- Si(100)-(2×1), with one OH and one H on each dimer, and every OH on the same side of the row, reaction Si-H* + Ru(EtCp)2 → Si-Ru(EtCp)* + EtCpH (Ru(EtCp)2 = bis(ethylcyclopentadienyl)ruthenium) at a full inhibitor layer of (dimethylamino)trimethylsilane (bound by SiMe3(NMe2) + H* → SiC3H9* + C2H7N; 3.4 per nm²), 1.18 nm² cell, gas at 10 Pa: transition-state theory on r²SCAN+rVV10 (remark: not checked against measurements; crowded by its periodic images; from a constrained structure, not a true saddle; with estimated vibrations) log10 of the attempt frequency for reaction from the adsorbed state in s⁻¹ at 250 °C 11.1, log10(k/s⁻¹) from the adsorbed state at 250 °C -63.9
- free-standing 2H-MoSe2 monolayer with Ni at the Mo site: r²SCAN+rVV10 preferred charge state when the Fermi level lies at the middle of the band gap 0.00 e
- fluorine-modified amorphous HfO2 in which 0.8 out of 6.7 OH per nm² have been substituted by F, surface unit cell of 1.20 nm²: r²SCAN+rVV10 (remark: from a provisional projection; one patch of a glass that a learned potential made) mean ICOHP in the starting surface of the hafnium–oxygen back bonds that remain intact, surface Hf subsequently bonded to 1 added F -4.06 eV, back-bond strength as mean ICOHP after modification, intact Hf–O bonds of surface Hf bonded to 1 added F -4.12 eV
- bare Ru(0001) slab, reaction BuPO3H2 → C4H10O3P* + H* (by C-H scission; BuPO3H2 = butylphosphonic acid), 1.01 nm² surface unit cell: rev-vdW-DF2//r²SCAN+rVV10 (remark: not checked against measurements) energy of the adsorbed products relative to the separated reactants, with surface annealing -1.75 eV
- biaxially strained (−1.5%) clean Si(001)-(2×1), reaction C (adatom) + Si (top layer) → C (top layer) + Si (adatom) (incorporation of an adatom), surface cell area 2.29 nm²: HSE06-D3(BJ)//r²SCAN+rVV10 (remark: not checked against measurements) reaction energy for incorporation (negative = exothermic) -0.71 eV
- a-Si3N4 surface bearing 4.3 NH2 groups and 4.3 NH groups per nm², reaction NH2* + APTES → C9H22NO3Si* + NH3 (APTES = (3-aminopropyl)triethoxysilane), lateral cell area 1.16 nm², under 10 Pa of gas: transition-state theory on HSE06-D3(BJ)//r²SCAN+rVV10 (remark: r2SCAN+rVV10 missed its lab check on sticking probabilities; crowded by its periodic images; its edge-sharing tetrahedra may be unusually reactive; one patch of a glass that a learned potential made; the slab has a lower form; with estimated vibrations) log10 of the net turnover frequency in s⁻¹ at 150 °C, neglecting competing reactions -6.0, log10 of the net turnover frequency in s⁻¹ at 250 °C, neglecting competing reactions -5.3, log10 of the net turnover frequency in s⁻¹ at 350 °C, neglecting competing reactions -4.9, log10 of the net turnover frequency in s⁻¹ at 450 °C, neglecting competing reactions -4.6
- AlSb, Sn substitutional on Al, q = +1, without phonon-carrier scattering: PBEsol (partly with r²SCAN force constants) + T-matrix and Boltzmann transport (remark: the same calculation in r2SCAN missed its lab check on dopants that give free carriers; the defect's scattering is probably a little low) k_L (300 K, defect conc. 1e17 cm⁻³) 40.7 W m⁻¹ K⁻¹, phononic thermal conductivity at 300 K with 1 × 10¹⁸ defects per cubic centimeter 40.3 W m⁻¹ K⁻¹, 300 K lattice thermal conductivity at a defect density of 1E19 cm-3 36.7 W m⁻¹ K⁻¹, lattice contribution to the thermal conductivity at 300 K with 1 × 10²⁰ defects per cm³ 24.0 W m⁻¹ K⁻¹, κ_L at 300 K with 1 × 10²¹ defects/cm³ 10.2 W m⁻¹ K⁻¹
- interstitial oxygen in amorphous indium gallium zinc oxide (In:Ga:Zn = 1:1:2), at a site where it rests at charge 0 as a peroxide ion, with O bonded to Ga at 1.97 Å, Ga at 2.05 Å, and O bonded to Ga at 1.92 Å, Zn at 1.95 Å, Fermi level at the conduction band minimum, against ½O2: r2SCAN meta-GGA (remark: a learned potential made the glass; not checked against measurements, and a related check on crystals missed; a single hole may be bound too weakly; one site in one model; includes a lasting rearrangement of the glass) formation energy of the defect in the -1 charge state 0.21 eV
- hydroxylated bixbyite In2O3(111) surface with 3.4 bridging OH/nm², band of the rock of CH3 bonded to Si (mixed with the antisymmetric Si-C stretch of CH3 bonded to Si; the 3rd highest in wavenumber of 3 such; 3 modes per cell) at the reacting site after the step O-H* + SiMe3(NMe2) → O-SiMe3* + HNMe2, 1.8 nm² supercell: DFT (PBEsol) (remark: such values missed their lab check in r2SCAN+rVV10; the product may have lower forms) mean harmonic wavenumber weighted by IR intensity 654 1/cm
- fluorinated α-Al2O3(0001), with 15.3 bridging F per nm², recoil ejection of O from the surface, O knocked outward at 0° to the surface normal, starting 2.07 Å below the highest atom, 4 O-Al bonds to the substrate, 1.37 nm² supercell at 0 K: PBEsol on r²SCAN geometries (remark: not checked against measurements) energy to remove a neutral O atom to infinity without relaxation 10.42 eV
- the reaction Ru(PF3)* → Ru* + PF3* on Ru/Si-terminated CsCl-type RuSi(110): harmonic transition-state theory on RPBE//rev-vdW-DF2 (remark: the saddle has no imaginary mode on a rigid slab; the surface itself rearranges; an earlier saddle may be higher) base-10 logarithm of the forward reaction rate constant in s⁻¹ at 200 °C -2.2, base-10 logarithm of the forward reaction rate constant in s⁻¹ at 300 °C 0.3, base-10 logarithm of the forward reaction rate constant in s⁻¹ at 400 °C 2.0, log10(k_rev/s⁻¹) at 300 °C, per site at unit coverages 1.9
- isolated neutral Y–Xe atom pair, lowest-energy state found, with respect to the isolated atoms: scalar-relativistic CCSD(T) (remark: not checked against measurements) interatomic potential at 1.5 Å 50.18 eV, interatomic potential at 1.6 Å 35.88 eV, interatomic potential at 1.8 Å 18.58 eV, interatomic potential at 2.2 Å 5.078 eV, interatomic potential at 2.4 Å 2.607 eV, interatomic potential at 2.6 Å 1.342 eV
- GaN, Cu interstitial, q = +1, defect density 1×10²⁰ cm⁻³, without phonon-carrier scattering, orientational average: HSE06 (partly with r²SCAN force constants) + T-matrix and Boltzmann transport (remark: the same calculation in r2SCAN missed its lab check on dopants that give free carriers; the defect's scattering is probably a little low) lattice thermal conductivity at 300 K with a boundary scattering length of 20 nm 15.3 W m⁻¹ K⁻¹, lattice thermal conductivity at 300 K with a boundary scattering length of 100 nm 31.4 W m⁻¹ K⁻¹, lattice thermal conductivity at 300 K with a boundary scattering length of 1000 nm 58.3 W m⁻¹ K⁻¹
- Rh5B4 [P63/mmc], r2SCAN structure: r²SCAN + spin-orbit coupling a-axis ρ₀λ figure of merit in the constant-mean-free-path approximation 16.7 ×10⁻¹⁶ Ω m², ρ₀λ product along c (constant mean free path approximation) 15.1 ×10⁻¹⁶ Ω m², resistivity-mean free path product ρλ in the constant-λ approximation (from the orientationally averaged conductivity) 16.1 ×10⁻¹⁶ Ω m²
- free-standing wurtzite (P6_3mc) AlN(0001) slab with 10 cation layers, unpassivated: r²SCAN+rVV10 (remark: not checked against measurements; unsure, as the film's gap is nearly or fully closed in r2SCAN+rVV10; rough) singlet-to-triplet excitation energy 1.5 eV
- reaction Rh(cyclo[CH2CH2CHCHCH2CHCHCH])(EtCp)* → Rh(EtCp)* + cyclo[CH2CH2CHCHCH2CHCHCH]* on Rh(111): harmonic transition-state theory on r²SCAN+rVV10//rev-vdW-DF2 (remark: the same calculation in rev-vdW-DF2 missed its lab check on barriers; DFT didn't follow the whole path; the slab's lower magnetic state isn't used) base-10 logarithm of the forward reaction rate constant in s⁻¹ at 200 °C 1.8, base-10 logarithm of the forward reaction rate constant in s⁻¹ at 300 °C 3.7, base-10 logarithm of the forward reaction rate constant in s⁻¹ at 400 °C 5.1, log10(k_rev/s⁻¹) at 300 °C, per site at unit coverages 1.1
- one Cr atom on free-standing pristine monolayer 1H-MoTe2: HSE06+rVV10 on r²SCAN+rVV10 geometries (remark: the same calculation in r2SCAN+rVV10 missed its lab check; the top is a crossing of two electronic states) transition-state energy for penetration relative to the free atom 0.29 eV
- bare W(110) slab, HfCl4 adsorbed on a full inhibitor layer of benzotriazole (bound by benzotriazole → C6H5N3*; 2.0 per nm²), less one molecule per cell,, lateral cell area 1.48 nm², under 10 Pa of gas: transition-state theory on optB88-vdW//r²SCAN+rVV10 (remark: not checked against measurements; with estimated vibrations) log10(θ) at adsorption-desorption equilibrium for the intact molecule, 250 °C, reactions ignored 0.0
- ScSi [Cmcm], Si vacancy: DFT (PBEsol) (remark: the same calculation in r2SCAN missed its lab check on diffusion in compounds) activation energy for migration along [001] 0.59 eV, defect formation energy plus migration barrier along the c axis, stoichiometric crystal at 300 °C 2.86 eV
- gaseous Zr(CH2tBu)Cl2, name: dichloro(neopentyl)zirconium: ωB97M-V//ωB97X-D3(BJ) (remark: not checked against measurements; a ground state's spin is unsure) EA_adiab 1.13 eV
- ZrN [Fm-3m], free-standing (100) slab, 1.83 nm thick,, number of atomic layers N = 8: RPBE on rescaled r²SCAN geometries (remark: this method missed its lab check on elements' work functions) work function 2.13 eV
- Cu [Fm-3m], Mo_Cu + H_i defect complex, 108-site cell, d_pair = 1.80 Å, 3 host neighbors in common, CN(H–Cu) = 3: PBEsol on rescaled r²SCAN geometries (remark: not checked against measurements) E_b (positive if bound) -0.015 eV
- Pca2₁ Hf0.5Zr0.5O2 with 6.25% Sc on cation sites, compensated by vacancies on 1.56% of O sites, (111) film, 0% biaxial strain, Hf15Zr15Sc2O63 SQS cell, homogeneous polarization switching with polar and spacer layers interchanged: r²SCAN+rVV10 mean anion displacement relative to the cations 0.543 Å, path-averaged dynamical charge of the anion -1.96 e
- TiN [Fm-3m], free-standing (100) slab, 0.85 nm thick,, 4 atomic layers thick, [001] transport direction, T = 300 K: RPBE on rescaled r²SCAN geometries (remark: not checked against measurements) ballistic electrical conductance per unit width with a rigid -0.2 eV shift of the Fermi level 9.91 G₀/nm, ballistic electrical conductance per unit width with a rigid -0.1 eV shift of the Fermi level 10.4 G₀/nm, ballistic electrical conductance per unit width with a rigid +0.1 eV shift of the Fermi level 13.3 G₀/nm, ballistic electrical conductance per unit width with a rigid +0.2 eV shift of the Fermi level 14.3 G₀/nm
- fluorinated β-Ga2O3(010), with 11.6 F per nm², reaction Ga* + PMe3(g) → Ga(PMe3)* at a top Ga atom (originally bonded to 3 F and 2 O), 1.37 nm² cell: rev-vdW-DF2//r²SCAN+rVV10 (remark: not checked against measurements; the surface is metastable, as it has a lower form) ligand-uptake reaction energy -2.26 eV
- Au3Cd [Pm-3m]: RPBE (remark: not checked against measurements) total Fermi surface area, summed over both spins 33.6 Å⁻², Fermi velocity averaged over the Fermi surface 12.9 ×10⁵ m/s, Fermi-level DOS per atom 0.311 states/(eV atom)
- MoP [P-6m2], free-standing (0001) slab, 0.8 nm thick,, thickness 5 atomic layers, two Mo-terminated surfaces, plus an ordered top-side N adlayer, areal density 5.5 at./nm²: PBEsol on rescaled r²SCAN geometries (remark: not checked against measurements) [E(slab + n N) − E(slab) − (n/2) E(N2)]/n without ZPE -2.30 eV
- H interstitial close to the Si(001)/Si4O5N2 interface, 2.4 Å into the Si from interface 1, bonded to 2 Si at charge +1, bonded to 1 Si at charge -1, Fermi level at the VBM of Si, against H2 molecules: HSE06 hybrid DFT (remark: one site in one model; its depth differs with its charge; not checked against measurements) formation energy, charge state +1 0.63 eV, formation energy, charge state -1 2.35 eV
- isolated neutral Sr–Mo atom pair, lowest-energy state found, with respect to the isolated atoms: scalar-relativistic ωB97M-V (remark: not checked against measurements) interatomic potential at 1.4 Å 35.28 eV, interatomic potential at 1.5 Å 22.74 eV, interatomic potential at 1.6 Å 14.54 eV, interatomic potential at 1.8 Å 5.960 eV, interatomic potential at 2 Å 2.874 eV, interatomic potential at 2.2 Å 1.745 eV
- Sc-doped wurtzite GaN with Sc on 25% of cation sites, (0001) film, +3% biaxial strain, one Ga36Sc12N48 SQS, single-domain: DFT (PBEsol) (remark: not checked against measurements) stress-form piezoelectric constant (e33) 2.38 C m⁻², stress-form piezoelectric constant (e31) -0.32 C m⁻², stress-form piezoelectric constant (e15) -0.11 C m⁻², effective e31 of a clamped film -1.57 C m⁻²
- alpha-quartz SiO2 [P3_221], C substitutional on Si complexed with a Sn substitutional on Si, defect charge 0, C1 point symmetry: RPBE at r²SCAN's lattice (remark: the structure may be metastable in r2SCAN) ⟨d(C–O)⟩ over 4 O neighbors of the defect C 1.407 Å
- Si-N bond breaking by acid hydrolysis (H3O⁺ in water, Si3N4 cluster model Si(NHSiH3)F2-NHSiH3), 3 added explicit waters, c(etchant) = 1 mol/L, along the associative path: PBE0-D3(BJ)/SMD//B3LYP-D4 (remark: this method missed its lab check; in ωB97M-V/SMD it lies below a neighboring minimum, so is no barrier from that side) relative Gibbs energy of TS2 (hydrogen transfer, 25 °C, separated reactants as zero) 19.0 kJ mol⁻¹